formula, space group, case, method, remark, result
Cr2CdC, "R3m, #160", -, HISS, doubtful: the cell isn't fully relaxed, density of states within about 0.2 eV of the Fermi energy 0.264 states/eV per atom; spin polarisation of the electronic states near the Fermi level -31.54 %; largest local spin magnetic moment μ_spin 3.132 Bohr magnetons
ordered In0.5Ga0.5B2, "Immm, #71", -, GGA-PBEsol, -, V/N 10.4 Å³ per atom
NbWMo, "C2/m, #12", at a pressure of 16 GPa, r²SCAN, -, V/N 15.5 Å³ per atom
Pb6S2SeTe3, "C2/m, #12", +1.5% (001) biaxial strain, SevenNet-0 (machine-learned potential), -, elastic strain energy 2.141 meV/atom; mean in-plane stress σ∥ (positive = tensile) 0.740 GPa
WV2O6, "C2, #5", in the ferromagnetic phase, GGA-PBEsol, -, enthalpy of formation -2.06 eV/atom
BAl6P6Sb, "R3m, #160", -, r²SCAN, -, V/N 20.4 Å³ per atom
CoFe7, Fm-3m, -, SevenNet-0 (machine-learned potential), -, bulk modulus B0 138 GPa
Fe4Ti3Si, Im-3m, at 5 GPa, HSE06, -, density of states within about 0.2 eV of the Fermi energy 0.060 states/eV per atom